At the r2SCAN level, HfCu2Si2 (I4/mmm) shows a heat of formation of -0.4 eV per atom. At the r²SCAN+rVV10 level, Cs4Zr5O12 (P-3m1) shows a heat of formation of -3.1 eV per atom. According to r²SCAN+U, CoAl3O6 (R3) has a heat of formation of -2.8 eV per atom. At the r2SCAN level, Mo7Nb2C6O2N2 (P6_3/mmc, #194) shows a heat of formation of -0.7 eV per atom. At the r2SCAN level, Ir5Ge3 (Pbam, #55) shows a heat of formation of -0.1 eV per atom. According to HSE06+D3, N2H8ThW6S20Br14 (P-1, #2) has a heat of formation of -0.6 eV per atom. According to HSE06, Tl2GeO3 (C2/c, #15) has a heat of formation of -1.2 eV per atom. At the r²SCANh level, Ti3Cu2O7 (P-1, #2) shows a heat of formation of -2.6 eV per atom. At the PBEsol level, V3C2 (R-3c, #167) shows a heat of formation of -0.6 eV per atom. According to r²SCAN+rVV10, Ga2MgTe2Se2 (P-3m1, #164) has a heat of formation of -0.8 eV per atom. At the r2SCAN level, Zr3Ti3Mo4Te3Se4S13 (P3) shows a heat of formation of -1.2 eV per atom. At the r²SCAN+D4 level, Pa3GeSe2 (Immm, #71) shows a heat of formation of -1.1 eV per atom. According to r²SCAN+rVV10, Ga2Se3 (gallium(III) selenide) (P3m1, #156) has a heat of formation of -0.6 eV per atom. In the lab, Ga2Se3 (phase not stated) shows a formation enthalpy of -406 kJ/mol. At the r²SCAN+U level, Sr8AlV3O16 (C2/m) shows a heat of formation of -3.1 eV per atom. According to r2SCAN, Mo2N (dimolybdenum nitride) (P6_3/mmc, #194) has a heat of formation of -0.3 eV per atom. Measurements on Mo2N (phase not stated) find a formation enthalpy of -19.5 kcal/mol, or -0.282 eV/atom (298.15 K, combustion calorimetry). At the r2SCAN level, Re3Nb2Ta (P-3m1, #164) shows a heat of formation of -0.4 eV per atom.